First-principles data

- wurtzite GaN (P63mc), In on Ga's site next to Mn on Ga's site, charge -1, spin 5/2, about Cs symmetry, nucleus: Ga with 4 N at 1.89 to 1.96 Å, 3.24 Å from the atom with the most spin, mean of 2 alike: r2SCAN on HSE06 geometries nuclear quadrupole coupling constant (NQCC) of gallium-69 -13.0 MHz, spin-up minus spin-down electron count in the atom's Voronoi cell 0.011 electrons